First-principles data

1. In4GaN3As2 (space group R3m): DFT-r2SCAN wavenumber of the lowest-lying optical phonon at the Brillouin zone centre (negative if imaginary) 28.30 1/cm
2. ordered Sc$_{0.75}$Al$_{0.25}$N (space group I4/mmm, no. 139): DFT-r2SCAN lattice parameter a 4.440 Å, cell parameter along the c axis 8.744 Å, density ρ 4.198 g/cc, average nearest-neighbor distance 2.151 Å, minimum first-shell distance around N 2.082 Å, maximum first-shell N–neighbour separation r$_{max}$ 2.290 Å
3. Mn2Bi (space group P4/nmm): PBEsol+SOC (remark: not the ground state) total magnetic moment per atom 1.67 μ_B/atom
4. SnHfO$_{3}$ (space group R3m, no. 160): DFT (LDA) (remark: doubtful: it includes the strain energy of another functional's geometry) formation energy per atom -2.90 eV atom⁻¹
5. SrMgPCl (space group P3m1, no. 156): DFT-r2SCAN (remark: without LO-TO splitting) top zone-centre optical mode 307 1/cm
6. ordered K$_{0.2}$Na$_{0.8}$Cl (space group R-3m, no. 166): AM05 formation energy per atom -1.78 eV atom⁻¹
7. NbRuIrMo (space group Pmmm): DFT-PBEsol cell volume per atom 14.9 Å³/atom
8. NiAg$_{4}$Cu$_{2}$ (space group I4/mmm, no. 139): vdW-DF-cx (remark: doubtful: it includes the strain energy of another functional's geometry) formation energy per atom 0.29 eV atom⁻¹
9. chalcopyrite zinc tin diarsenide (space group I-42d, no. 122): DFT (LDA) (remark: doubtful: it includes the strain energy of another functional's geometry) formation energy per atom -0.14 eV atom⁻¹ [expt.: formation enthalpy = -58.6 kJ/mol]
10. ZrCo$_{2}$BSi (space group I4mm, no. 107): DFT-r2SCAN electrical resistivity at 300 K 18.1 uOhm cm
11. GaN (gallium mononitride) (space group R3m, no. 160), on the lattice of AlN: DFT-PBEsol wavenumber of the lowest-lying optical phonon at the Brillouin zone centre (negative if imaginary) 84.40 1/cm, mean electronic dielectric constant ε$_{∞}$ 5.572, long-wavelength index of refraction (isotropic average) 2.361, birefringence Δn (n$_{e}$ − n$_{o}$) 0.010 [expt.: unstrained GaN (P63mc): electronic permittivity = 5.5; unstrained GaN (wurtzite, P63mc): refractive index = 2.5 (298 K, near band gap energy)]
12. Ga$_{2}$O$_{3}$ (gallium sesquioxide) (space group Ia-3, no. 206), at 6 GPa: DFT-r2SCAN wavenumber of the lowest-lying optical phonon at the Brillouin zone centre (negative if imaginary) 149.1 1/cm, mean electronic dielectric constant ε$_{∞}$ 3.861, long-wavelength index of refraction (isotropic average) 1.965, birefringence Δn (n$_{e}$ − n$_{o}$) 0.000 [expt.: Ga2O3 (β, C2/m) at ambient pressure: electronic permittivity = 3.57, refractive index = 1.95 (at 589 nm)]
13. Zn2SnSiN4 (space group I-4): r²SCAN+D3(BJ) cell volume per atom 11.6 Å³/atom
14. NiCd$_{3}$O$_{4}$ (space group Pmmm, no. 47): DFT (LDA) largest local magnetic moment (spin contribution) 1.396 Bohr magnetons
15. TiMoSi (space group Ima2): PBEsol+DMFT largest lasting magnetic moment of any d shell in the paramagnetic regime 0.125 Bohr magnetons, largest instantaneous d-shell magnetic moment 1.764 Bohr magnetons, mass enhancement m*/m 1.136
16. BaBeGeO4 (space group Cm): DFT-r2SCAN cell volume per atom 14.4 Å³/atom
17. CdSnO$_{3}$ (cadmium metastannate) (space group R-3c, no. 167): PET-OMat-S (machine-learned potential) bulk modulus B$_{0}$ 152 GPa [expt.: CdSnO3 (phase not stated): bulk modulus = 185 GPa]
18. Fe3Ir4Ga (space group P4/mmm): DFT-PBEsol v$_{t}$ (polycrystal) 2.195 km s⁻¹, Θ$_{D}$ (elastic) 310.7 K
19. Zn3S2Te (space group I-4m2): rMGGAC (remark: doubtful) reciprocal of the direction-averaged inverse hole effective mass 0.395 m_e
20. GaAl4As5 (space group Imm2): PET-MAD-S 1.6 (machine-learned potential) bulk modulus B$_{0}$ 67 GPa
21. ordered La$_{2}$TiMg$_{0.5}$Zn$_{0.5}$N (space group I4/mmm, no. 139): MACE-MPA-0 (machine-learned potential) formation energy per atom -0.66 eV atom⁻¹
22. Li$_{2}$AuAs (space group Cmcm, no. 63): DFT-r2SCAN cell volume per atom 17.6 Å³/atom
23. Au2AgIn2Sn (space group P-4m2): DFT-PBEsol cell volume per atom 22.6 Å³/atom
24. Sr$_{2}$CdS$_{3}$ (space group Immm, no. 71): DFT-r2SCAN wavenumber of the lowest-lying optical phonon at the Brillouin zone centre (negative if imaginary) -61.37 1/cm, mean electronic dielectric constant ε$_{∞}$ 5.235, long-wavelength index of refraction (isotropic average) 2.288